Calculated properties

With r²SCAN+rVV10, we obtain for a freestanding (101)-oriented HfO2 thin film 8 cation layers thick, cut from the ferroelectric orthorhombic Pca2_1 phase (P along [001], double-sided H2O adsorption (2 per face) with 1 H⁺ removed at P+ and re-adsorbed at P−, all per 36 Å² cell) (remark: not checked against measurements) a ⟨dM–O⟩ for μ_3-O at the positive polar surface of 2.11 Å, a mean Bader charge of 3-coordinate oxygen at the positively polarised face of -1.31 e, a mean bond length ⟨d⟩ between OH and its 1 cation neighbour on the face with positive bound charge of 1.96 Å, an average Bader charge qB of OH attached to 1 cation on the positively polarised face of -0.65 e, an average cation–OH bond length for 2-fold coordinated OH on the positive polar surface of 2.14 Å and an average QTAIM charge of OH with 2 cation neighbors at the surface with positive polarization charge of -0.68 e.
With r²SCAN+rVV10, we obtain for a free-standing (111) film of 2 cation layers cut from polar orthorhombic (Pca21) Hf0.5Zr0.5O2 (polar axis c, Hf and Zr in alternate planes, in-plane lattice relaxed, with areas as cut, bare, faces named by its polarization as cut) (remark: not checked against measurements; the film left that phase as it relaxed, and what it became depends on the search) an average metal–oxygen bond distance for O bonded to 3 cations at the negatively poled surface of 2.12 Å, a mean Bader charge on O atoms coordinated to 3 cations on the negatively poled surface of -1.32 e, an average metal–oxygen bond distance for O bonded to 4 cations at the negatively poled surface of 2.15 Å and a mean Bader charge on O atoms coordinated to 4 cations on the negatively poled surface of -1.34 e.
Calculations on a freestanding (101)-oriented ZrO2 thin film 8 cation layers thick, cut from the ferroelectric orthorhombic Pca2_1 phase (polar axis ∥ c, double-sided H2O adsorption at 4 per 37 Å² per face) with r²SCAN+rVV10 (remark: not checked against measurements; it may have no barrier to the lower form; only metastable) yield an average metal–oxygen bond distance for O bonded to 3 cations at the negatively poled surface of 2.11 Å, a mean Bader charge on O atoms coordinated to 3 cations on the negatively poled surface of -1.32 e, a mean bond distance to the cation for 1-coordinate OH on the negatively polarised face of 2.10 Å, an average Bader charge of OH coordinated to 1 cation on the negatively polarized surface of -0.67 e, a mean distance from OH to its 2 neighboring cations at the surface with negative polarization charge of 2.16 Å and an average QTAIM charge of OH with 2 cation neighbors at the surface with negative polarization charge of -0.69 e.